r²SCAN+SOC predicts that MoSi2-type Ti2Zn has a density of states within about 0.2 eV of the Fermi energy of 0.839 states/eV per atom and a mean carrier speed at the Fermi energy of 3.048 10⁵ m/s.

PBEsol gives BaSnP2O8 (space group #12) a minimum optical phonon frequency ω_min at the Γ point (imaginary modes negative) of 36.38 cm⁻¹.

MACE-MPA-0 (machine-learned potential) gives LaIn2NC2 (space group #164) a minimum optical phonon frequency ω_min at the Γ point (imaginary modes negative) of -164.2 cm⁻¹.

PBEsol gives beta-NiMn ([111] axis strained by +4.5%, remaining dimensions unchanged) a density of states within about 0.2 eV of the Fermi energy of 0.779 states/eV per atom, a mean carrier speed at the Fermi energy of 3.248 10⁵ m/s, a spin polarization near the Fermi level of -63.41 %, a largest local spin magnetic moment μ_spin of 3.492 μB, an energy difference ΔE with respect to the unstrained lattice of 21.76 meV atom⁻¹ and a uniaxial stress (+ tensile, − compressive) of 12.27 GPa.

rMS-RPBEl gives β-Nb2N (space group #162) a mean atomic volume of 13.4 Å3/atom.

HSE06 gives Rh3Cu (space group #123) (fixed Ag3Cu cell) (remark: doubtful) a mean carrier speed at the Fermi energy of 5.505 10⁵ m/s.

PBEsol gives Ca2InO3Cl (space group P4/nmm) a heat of formation of -2.29 eV atom⁻¹.

PBEsol predicts that ordered Hg0.4Zn0.6S0.4Te0.6 (space group #44) ([100] axis strained by +2%, remaining dimensions unchanged) has a computed electronic band gap of 0.00 eV.

MN12-L predicts that Mg6RhAg (space group #139) has a density of states within about 0.2 eV of the Fermi energy of 0.343 states/eV per atom.

r²SCAN predicts that BaRh2Sb (space group #166) has a minimum optical phonon frequency ω_min at the Γ point (imaginary modes negative) of 55.77 cm⁻¹, a basal-plane ρ_e-ph at room temperature of 23.48 micro-ohm cm, a phonon-induced electrical resistivity in the c direction at room temperature of 188.7 micro-ohm cm, an electron-phonon mass enhancement parameter λ of 0.330 and a mean free path l_e of conduction electrons at room temperature of 6.818 nm.

PBEsol predicts that K2Au2Se3S (space group Amm2) (remark: without LO-TO splitting) has an ω_max(Γ) of 308 cm⁻¹.

r²SCAN+D4 gives LaAuS2 (space group #12) (remark: doubtful: it includes the strain energy of another functional's geometry) a heat of formation of -1.58 eV atom⁻¹.

rVV10 predicts that Ge3S2Se4 (space group P3m1) (remark: without LO-TO splitting) has an ω_max(Γ) of 325 cm⁻¹.

optPBE-vdW gives 3R-NbSe2 (space group #160) a minimum optical phonon frequency ω_min at the Γ point (imaginary modes negative) of 124.5 cm⁻¹.

PET-OMAD-S (machine-learned potential) gives antiperovskite Cr3GaN (remark: without LO-TO splitting) an ω_max(Γ) of 664 cm⁻¹.

PBEsol gives Ba3P2O2Se6 (space group #164) (remark: without LO-TO splitting) an ω_max(Γ) of 1051 cm⁻¹.

PET-OMat-S (machine-learned potential) predicts that TiV5Sn2 (space group #115) has a heat of formation of -0.10 eV atom⁻¹.

HSEsol gives PdNiSn4 (space group #123) (at p = 6 GPa) a minimum optical phonon frequency ω_min at the Γ point (imaginary modes negative) of 85.85 cm⁻¹.

PET-MAD-S 1.6 (machine-learned potential) predicts that Ga2Al5P4Bi3 (space group R3m) has a minimum optical phonon frequency ω_min at the Γ point (imaginary modes negative) of 26.88 cm⁻¹.

rVV10 gives ordered VS1.5Se0.5 (space group #6) (remark: without LO-TO splitting) an ω_max(Γ) of 382 cm⁻¹.

PBEsol gives Cd3Zn4Se7 (space group #146) (remark: without LO-TO splitting) an ω_max(Γ) of 214 cm⁻¹.

r²SCAN gives Mg2AgZn3 (space group #166) a mean atomic volume of 16.7 Å3/atom.

PBEsol predicts that K2CaIBr3 (space group #8) ([010] axis strained by +3%, remaining dimensions unchanged) has an ε(0) of 8.3.

rVV10 gives YFClI (space group #160) a mean atomic volume of 24.8 Å3/atom.